When one impact of a neutral 50 eV Xe atom on clean (100) surface of silicon with buckled dimers in a p(2×2) arrangement (perpendicular incidence, nominal impact point 0.1 Å from the topmost Si, incidence axis 0.10 Å from Si in the top layer and 1.82 Å from Si 1.4 Å below that layer, T_s = 0 K, depth zero at the host's topmost atom and increasing into the bulk) is calculated with r²SCAN molecular dynamics (remark: one trajectory, not a mean), the distance from the projectile to its nearest atom (at 1.3 fs) is 4.15 Å, the distance from the projectile to its nearest atom (at 8.9 fs) is 3.50 Å, the distance from the projectile to its nearest atom (at 16.5 fs) is 2.86 Å, the distance from the projectile to its nearest atom (at 24.2 fs) is 2.27 Å, the distance from the projectile to its nearest atom (at 32.2 fs) is 1.85 Å and the distance from the projectile to its nearest atom (at 34 fs) is 1.83 Å.